| compound | space group | system | experiment | functional | remark | result |
|---|---|---|---|---|---|---|
| tetragonal Ge2NpPd2(100) | I4/mmm | film thickness 4.1 Å | - | PBEsol+SOC | - | N(E) within ~0.2 eV of E_F 1.525 states/eV per atom; largest on-site spin moment 3.556 μB; largest orbital moment magnitude on any atom 4.049 μB |
| cubic Ge3U(111) | Pm-3m | film thickness 4.8 Å | - | r2SCAN | - | electron work function 3.95 eV |
| Ti2SiAsTe2 | - | neutral Si vacancy in a sheet, 24-atom cell, from the pure elements | - | PBEsol | doubtful | defect formation energy 0.79 eV |
| Y5SnS4 | I4/m | (110) surface, 12.5 Å film | - | WC | doubtful: it includes the strain energy of another functional's geometry | γ_surf 0.96 J/m2 |
| rhombohedral AuPd3Sn6(11-20) | R-3m | film thickness 8.8 Å | - | HSE06 | doubtful | N(E) within ~0.2 eV of E_F 0.339 states/eV per atom |
| Br2NbS2 | - | Te(Br) defect in a sheet, site fraction 1/12 | - | HSE06 | doubtful | ionization energy 6.14 eV |
| monoclinic AlAu3Pd | C2/m | neutral Pd(Au) defect (next to 4 Al, 8 Au and 1 Pd), cell size N_atoms = 30 | - | r2SCAN | - | N(E) within ~0.4 eV of E_F 0.292 states/eV per atom |
| orthorhombic AsLi2S2Se2Tl | Fmm2 | - | - | PBEsol | - | density ρ 4.694 g/cm³; mean NN distance 2.430 Å; unit-cell parameter a 9.369 Å; lattice parameter b 9.712 Å; c lattice constant 8.012 Å; mean nearest-neighbour distance of S 2.190 Å |
| CeCr4Mn3O12 | Im-3 | neutral Cr-on-Mn antisite, 40-atom cell | - | PBEsol | not the ground state | mean outward displacement of first-shell atoms from the defect site 0.031 Å; max. displacement of host atoms 0.032 Å |
| tetragonal InNi5P | P4/mmm | Sb(P) defect, site fraction 1/4 | - | SevenNet-0 (machine-learned potential) | - | substitution energy 2.15 eV |
| tetragonal NWZr | P4/nmm | neutral V(N) defect, supercell size: 24 atoms, reference: pure elements | - | PBEsol | - | defect formation energy 0.25 eV |
| tetragonal Cu2Si4TiZr | P4mm | neutral V(Zr) defect, cell size N_atoms = 32 | - | HSE12s | - | N(E) within ~0.4 eV of E_F 0.323 states/eV per atom |
| tetragonal AlCNb(110) | P4/nmm | film thickness 4.4 Å | - | r2SCAN | - | γ_surf 1.33 J/m2 |
| C15 LuRh2 | Fd-3m | - | a = 7.412 Å (C15 Cu2Mg type) | r2SCAN | - | unit-cell parameter a 7.414 Å |
| trigonal Rb6SeTe5 | P31m | - | - | HSE06 | - | computed bandgap 1.29 eV |
| CrP2 | C2/m | (100) surface, 7.1 Å film | - | HSE06 | - | N(E) within ~0.2 eV of E_F 0.212 states/eV per atom |
| tetragonal Au2GaSb(110) | I-42d | film thickness 6.4 Å | - | r2SCAN | doubtful: the cell's symmetry or starting geometry may have kept it from a lower structure | electron work function 4.68 eV |
| cubic HLaO(110) | F-43m | film thickness 7.9 Å | - | r2SCAN | - | computed smallest direct gap 3.776 eV |
| TiAl3 | I4/mmm | Zn substituting for Ti (site 2 of 2), 25% Zn | - | r2SCAN | - | unit-cell parameter a 3.908 Å; c lattice constant 32.62 Å; average nearest-neighbor distance at the 12-coordinate dopant site 2.804 Å; change in average atomic volume -0.004 % |
| cubic Ag7Sn | Fm-3m | neutral Ag(Sn) defect, Ag-rich environment, 32 atoms per supercell | - | PET-OMAD-S (machine-learned potential) | - | defect formation energy 0.07 eV |
| monoclinic Al2O3 | Pm | Cd(Al) defect (site 6 of 6), site fraction 1/12 | - | PBEsol | - | total spin magnetic moment of the cell 1 μB; largest on-site spin moment 0.234 μB |
| tetragonal LaPdRhSi2(100) | I-4m2 | film thickness 4.1 Å | - | HSE06 | - | electron work function 3.77 eV |
| Sr2OPo | P4/nmm | - | - | PBEsol | - | reciprocal of the direction-averaged inverse hole effective mass 0.503 m_e; polycrystalline shear modulus in the Voigt-Reuss-Hill approximation 21.07 GPa; Hill-averaged Young's modulus 54.58 GPa; stiffness matrix element C11 74.44 GPa; stiffness matrix element C12 57.38 GPa |
| orthorhombic AgGe4Ir3Sr2 | C222 | neutral V(Ge) defect (site 1 of 3), cell size N_atoms = 30 | - | PBEsol | - | N(E) within ~0.4 eV of E_F 0.577 states/eV per atom |